Relaxed structures from a DFT study of N2O adsorbed on Si0.5Ge0.5(100)-(2×1), with one Cl on each dimer atom

They can include metastable forms and reference structures, such as a clean host or a free molecule. Learned potentials proposed many of the starting structures, and made any amorphous part.

A slab (Cl8Ge28H16N2OSi28), relaxed in r2SCAN+rVV10 with the first 32 atoms held:
83
Lattice="11.0667 0 0 0 11.0667 0 0 0 28" pbc="T T F"
H 3.596 0.844 5.008
H 9.13 0.837 5.006
H 4.705 1.918 5.013
H 10.255 1.961 5.027
H 0.814 3.579 5.035
H 6.37 3.603 5.013
H 1.926 4.693 5.019
H 7.489 4.716 5.039
H 9.122 6.337 5.039
H 3.593 6.367 5
H 4.722 7.495 5.027
H 10.248 7.492 5.04
H 0.82 9.111 5.042
H 6.348 9.117 5.04
H 1.931 10.231 5.012
H 7.464 10.232 5.009
Ge 2.767 0 5.954
Ge 8.3 0 5.954
Si 0 2.767 5.954
Ge 5.533 2.767 5.954
Ge 2.767 5.533 5.954
Si 8.3 5.533 5.954
Si 0 8.3 5.954
Si 5.533 8.3 5.954
Si 1.383 1.383 7.337
Ge 6.917 1.383 7.337
Si 4.15 4.15 7.337
Ge 9.683 4.15 7.337
Si 1.383 6.917 7.337
Si 6.917 6.917 7.337
Ge 4.15 9.683 7.337
Ge 9.683 9.683 7.337
Si 2.72 2.804 8.668
Si 0.046 5.508 8.698
Ge 5.54 5.53 8.715
Ge 2.749 8.285 8.735
Si 8.261 8.298 8.68
Si 5.542 11.05 8.71
Ge 0.002 0.049 8.757
Ge 8.336 2.743 8.78
Ge 4.103 1.382 9.989
Ge 9.658 6.89 9.987
Si 1.353 4.112 10.128
Si 6.944 4.164 10.061
Si 1.4 9.711 10.062
Ge 6.911 9.67 10.146
Si 9.729 1.414 10.223
Ge 4.157 6.916 10.198
Si 2.754 0.003 11.395
Ge 5.536 2.775 11.353
Si 8.289 5.532 11.387
Ge 11.052 8.322 11.352
Ge 8.349 0.005 11.598
Si 0.035 2.765 11.615
Ge 2.719 5.479 11.575
Si 5.537 8.306 11.597
Si 6.956 6.854 12.819
Si 4.115 9.759 12.816
Si 1.434 1.293 12.898
Ge 6.843 1.421 12.905
Ge 4.21 4.092 12.916
Ge 9.649 4.237 12.922
Ge 1.289 6.954 12.896
Si 9.777 9.636 12.878
Si 5.049 0.416 14.098
Ge 3.327 2.162 14.124
Ge 7.707 3.344 14.136
Si 6.006 5.121 14.097
Ge 8.779 7.81 14.058
Ge 2.284 8.843 14.06
Si 0.503 10.542 14.094
Si 10.528 6.097 14.155
O -0.001 2.795 15.322
Cl 5.519 5.678 16.003
Cl 5.537 10.943 16.008
Cl 10.977 5.844 16.14
Cl 8.198 8.341 16.072
Cl 2.823 8.354 16.097
Cl 0.031 10.809 16.075
Cl 3.05 2.644 16.219
Cl 7.985 2.867 16.231
N 11.061 2.785 16.506
N 11.056 2.775 17.627

A slab (Cl8Ge28H16N2OSi28), relaxed in r2SCAN+rVV10 with the first 32 atoms held:
83
Lattice="11.0667 0 0 0 11.0667 0 0 0 28" pbc="T T F"
H 3.596 0.844 5.008
H 9.13 0.837 5.006
H 4.705 1.918 5.013
H 10.255 1.961 5.027
H 0.814 3.579 5.035
H 6.37 3.603 5.013
H 1.926 4.693 5.019
H 7.489 4.716 5.039
H 9.122 6.337 5.039
H 3.593 6.367 5
H 4.722 7.495 5.027
H 10.248 7.492 5.04
H 0.82 9.111 5.042
H 6.348 9.117 5.04
H 1.931 10.231 5.012
H 7.464 10.232 5.009
Ge 2.767 0 5.954
Ge 8.3 0 5.954
Si 0 2.767 5.954
Ge 5.533 2.767 5.954
Ge 2.767 5.533 5.954
Si 8.3 5.533 5.954
Si 0 8.3 5.954
Si 5.533 8.3 5.954
Si 1.383 1.383 7.337
Ge 6.917 1.383 7.337
Si 4.15 4.15 7.337
Ge 9.683 4.15 7.337
Si 1.383 6.917 7.337
Si 6.917 6.917 7.337
Ge 4.15 9.683 7.337
Ge 9.683 9.683 7.337
Si 2.734 2.799 8.667
Si 0.042 5.516 8.695
Ge 5.533 5.536 8.719
Ge 2.749 8.283 8.736
Si 8.264 8.292 8.682
Si 5.543 11.055 8.707
Ge 0.003 0.042 8.76
Ge 8.332 2.742 8.779
Ge 4.124 1.389 10.005
Ge 9.659 6.89 10.005
Si 1.369 4.128 10.098
Si 6.937 4.163 10.058
Si 1.4 9.702 10.069
Ge 6.902 9.664 10.131
Si 9.714 1.4 10.215
Ge 4.157 6.926 10.209
Ge 5.544 2.797 11.39
Si 8.263 5.531 11.39
Ge 11.054 8.32 11.381
Si 2.77 11.059 11.387
Si 0.052 2.769 11.545
Ge 2.716 5.485 11.577
Si 5.538 8.325 11.609
Ge 8.334 11.042 11.594
Si 1.431 1.303 12.831
Ge 9.697 4.241 12.841
Si 6.958 6.875 12.826
Ge 6.813 1.371 12.907
Ge 4.199 4.114 12.93
Ge 1.299 6.955 12.931
Si 9.765 9.632 12.904
Si 4.106 9.765 12.856
Si 4.996 0.446 14.144
Ge 3.263 2.195 14.116
Ge 8.801 7.782 14.089
Ge 2.242 8.882 14.089
Si 0.487 10.601 14.071
Ge 8.057 3.027 14.182
Si 5.829 5.322 14.183
Si 10.545 6.047 14.161
O 6.904 4.267 14.783
Cl 4.912 6.291 15.722
Cl 8.833 2.269 16.026
Cl 0.123 10.998 16.041
Cl 2.718 2.715 16.141
Cl 10.974 5.524 16.087
Cl 8.223 8.288 16.11
Cl 5.505 11.018 16.06
Cl 2.59 8.568 16.2
N 7.786 5.126 18.105
N 6.863 4.543 18.153

A slab (Cl8Ge28H16N2OSi28), relaxed in r2SCAN+rVV10 with the first 32 atoms held:
83
Lattice="11.0667 0 0 0 11.0667 0 0 0 28" pbc="T T F"
H 3.596 0.844 5.008
H 9.13 0.837 5.006
H 4.705 1.918 5.013
H 10.255 1.961 5.027
H 0.814 3.579 5.035
H 6.37 3.603 5.013
H 1.926 4.693 5.019
H 7.489 4.716 5.039
H 9.122 6.337 5.039
H 3.593 6.367 5
H 4.722 7.495 5.027
H 10.248 7.492 5.04
H 0.82 9.111 5.042
H 6.348 9.117 5.04
H 1.931 10.231 5.012
H 7.464 10.232 5.009
Ge 2.767 0 5.954
Ge 8.3 0 5.954
Si 0 2.767 5.954
Ge 5.533 2.767 5.954
Ge 2.767 5.533 5.954
Si 8.3 5.533 5.954
Si 0 8.3 5.954
Si 5.533 8.3 5.954
Si 1.383 1.383 7.337
Ge 6.917 1.383 7.337
Si 4.15 4.15 7.337
Ge 9.683 4.15 7.337
Si 1.383 6.917 7.337
Si 6.917 6.917 7.337
Ge 4.15 9.683 7.337
Ge 9.683 9.683 7.337
Si 2.723 2.806 8.671
Si 0.046 5.514 8.708
Ge 5.538 5.528 8.717
Ge 2.761 8.269 8.734
Si 8.264 8.297 8.674
Si 5.542 11.06 8.698
Ge 0 0.046 8.757
Ge 8.323 2.75 8.784
Ge 4.112 1.385 9.99
Ge 9.643 6.888 10
Si 1.402 9.691 10.041
Si 1.373 4.128 10.137
Si 6.918 4.156 10.079
Ge 6.924 9.691 10.115
Si 9.716 1.415 10.213
Ge 4.179 6.917 10.216
Ge 5.532 2.755 11.396
Si 8.241 5.544 11.4
Ge 0.001 8.308 11.351
Si 2.757 11.049 11.361
Si 0.018 2.781 11.582
Ge 2.758 5.476 11.616
Si 5.556 8.36 11.575
Ge 8.35 11.061 11.598
Si 1.412 1.275 12.807
Si 7.05 7.026 12.819
Si 4.105 9.764 12.818
Ge 6.836 1.376 12.931
Ge 9.616 4.242 12.888
Ge 1.299 6.944 12.907
Si 9.835 9.671 12.866
Ge 4.178 4.011 12.984
O 6.201 6.287 14.023
Si 5.006 0.414 14.129
Ge 3.221 2.099 14.108
Ge 8.898 7.868 14.065
Ge 2.272 8.851 14.067
Si 0.523 10.592 14.079
Ge 7.786 3.233 14.19
Si 10.546 6.056 14.153
Si 5.875 4.759 14.475
Cl 0.011 11.026 16.011
Cl 2.572 2.571 16.116
Cl 8.492 2.604 16.137
Cl 10.994 5.568 16.087
Cl 2.824 8.326 16.093
Cl 8.2 8.323 16.061
Cl 5.486 10.977 16.051
Cl 5.372 4.767 16.437
N 5.222 7.63 18.639
N 5.742 8.588 18.57

A slab (Cl8Ge28H16N2OSi28), relaxed in r2SCAN+rVV10 with the first 32 atoms held:
83
Lattice="11.0667 0 0 0 11.0667 0 0 0 28" pbc="T T F"
H 3.596 0.844 5.008
H 9.13 0.837 5.006
H 4.705 1.918 5.013
H 10.255 1.961 5.027
H 0.814 3.579 5.035
H 6.37 3.603 5.013
H 1.926 4.693 5.019
H 7.489 4.716 5.039
H 9.122 6.337 5.039
H 3.593 6.367 5
H 4.722 7.495 5.027
H 10.248 7.492 5.04
H 0.82 9.111 5.042
H 6.348 9.117 5.04
H 1.931 10.231 5.012
H 7.464 10.232 5.009
Ge 2.767 0 5.954
Ge 8.3 0 5.954
Si 0 2.767 5.954
Ge 5.533 2.767 5.954
Ge 2.767 5.533 5.954
Si 8.3 5.533 5.954
Si 0 8.3 5.954
Si 5.533 8.3 5.954
Si 1.383 1.383 7.337
Ge 6.917 1.383 7.337
Si 4.15 4.15 7.337
Ge 9.683 4.15 7.337
Si 1.383 6.917 7.337
Si 6.917 6.917 7.337
Ge 4.15 9.683 7.337
Ge 9.683 9.683 7.337
Si 2.723 2.806 8.671
Si 0.046 5.514 8.708
Ge 5.539 5.528 8.717
Ge 2.761 8.268 8.734
Si 8.264 8.297 8.674
Si 5.542 11.06 8.698
Ge 0 0.046 8.757
Ge 8.323 2.75 8.784
Ge 4.112 1.385 9.99
Ge 9.643 6.888 10
Si 1.403 9.691 10.041
Si 1.374 4.128 10.137
Si 6.918 4.156 10.079
Ge 6.924 9.691 10.115
Si 9.716 1.415 10.213
Ge 4.179 6.916 10.216
Ge 5.532 2.755 11.396
Si 8.241 5.543 11.4
Ge 0.001 8.308 11.351
Si 2.757 11.049 11.361
Si 0.019 2.78 11.582
Ge 2.758 5.475 11.616
Si 5.556 8.359 11.575
Ge 8.351 11.06 11.598
Si 1.413 1.274 12.807
Si 7.05 7.025 12.819
Si 4.105 9.763 12.817
Ge 6.836 1.376 12.931
Ge 9.616 4.24 12.888
Ge 1.299 6.944 12.906
Si 9.836 9.67 12.866
Ge 4.178 4.011 12.984
O 6.201 6.287 14.023
Si 5.006 0.413 14.128
Ge 3.222 2.098 14.108
Ge 8.899 7.866 14.064
Ge 2.273 8.849 14.066
Si 0.524 10.591 14.079
Ge 7.786 3.233 14.19
Si 10.548 6.054 14.153
Si 5.876 4.758 14.475
Cl 0.012 11.025 16.011
Cl 5.489 10.973 16.048
Cl 2.573 2.57 16.117
Cl 8.493 2.602 16.136
Cl 10.998 5.566 16.086
Cl 2.827 8.323 16.091
Cl 8.202 8.32 16.06
Cl 5.373 4.767 16.438
N 5.214 7.643 18.632
N 5.768 8.583 18.565
